Calculated properties

Within SCAN, Ti<sub>2</sub>MnB<sub>6</sub> (titanium manganese boride) [R-3m] is found to have a density of states within about 0.2 eV of the Fermi energy of 0.331 states/eV per atom, a spin polarisation near the Fermi level of 63.52 % and a highest spin magnetic moment among all atomic sites of 2.963 μB. HfInS<sub>2</sub> (hafnium indium sulfide) [R-3m] was studied in OFR2, where its density of states within about 0.2 eV of the Fermi energy equals 0.412 states/eV per atom and its average electron speed at the Fermi level equals 5.783 10⁵ m/s. ZrVCu<sub>2</sub>Ge<sub>4</sub> (zirconium vanadium copper germanide) [P4mm] (on the lattice of NbVCu2Ge4) was studied in HSE, where its density of states within about 0.2 eV of the Fermi energy equals 0.136 states/eV per atom. rock-salt SnSb [Fm-3m] was studied in HSE, where its density of states within about 0.2 eV of the Fermi energy equals 0.361 states/eV per atom and its average electron speed at the Fermi level equals 15.43 10⁵ m/s. SnFe<sub>3</sub>Ge<sub>2</sub> (tin iron germanide) [P6/mmm] was studied in LDA, where its density of states within about 0.2 eV of the Fermi energy equals 1.167 states/eV per atom, its spin polarisation near the Fermi level equals -58.21 % and its highest spin magnetic moment among all atomic sites equals 1.259 μB. Within WC, TaMoRhPt [Pmmm] is found to have a density of states within about 0.2 eV of the Fermi energy of 0.529 states/eV per atom and an average electron speed at the Fermi level of 6.203 10⁵ m/s. Within HSE, La<sub>2</sub>RhNiB<sub>2</sub>N<sub>2</sub> [P-4m2] is found to have a density of states within about 0.2 eV of the Fermi energy of 0.213 states/eV per atom, a Voigt–Reuss–Hill shear modulus of 81.98 GPa, a Hill-averaged Young's modulus of 211.8 GPa, an elastic constant C<sub>11</sub> of 255.6 GPa, an elastic constant C<sub>12</sub> of 118.8 GPa and an elastic constant C<sub>13</sub> of 119.7 GPa. AgGeP<sub>2</sub> [I-42d] was studied in GGA-PBEsol, where its density of states within about 0.2 eV of the Fermi energy equals 0.519 states/eV per atom, its elastic constant C<sub>11</sub> equals 88.29 GPa, its elastic constant C<sub>12</sub> equals 89.24 GPa, its elastic constant C<sub>13</sub> equals 70.26 GPa, its elastic constant C<sub>33</sub> equals 96.73 GPa and its elastic constant C<sub>44</sub> equals 15.45 GPa. NbHf<sub>2</sub>SiC<sub>4</sub> [P3m1] (on the lattice of NbTi2SiC4) was studied in r2SCAN+D3(BJ), where its density of states within about 0.2 eV of the Fermi energy equals 0.339 states/eV per atom. the Sr-Cu-Zn compound Sr<sub>2</sub>CuZn [R3m] was studied in HSE, where its density of states within about 0.2 eV of the Fermi energy equals 0.551 states/eV per atom and its average electron speed at the Fermi level equals 5.791 10⁵ m/s. the Ca-Pt-Au-In compound CaPtAuIn [R3m] (on the lattice of SrPtAuIn) was studied in GGA-PBEsol, where its density of states within about 0.2 eV of the Fermi energy equals 0.459 states/eV per atom, its average electron speed at the Fermi level equals 7.377 10⁵ m/s, its unscreened plasma energy averaged over polarisation directions equals 5.839 eV, its unscreened plasma energy in the basal plane equals 6.680 eV, its ħω_p,c equals 3.609 eV and its direction-averaged ρλ equals 12.69 10⁻¹⁶ Ω m². ordered AuGa<sub>0.25</sub>Al<sub>0.75</sub> [P4/mmm] was studied in MS1, where its density of states within about 0.2 eV of the Fermi energy equals 0.325 states/eV per atom.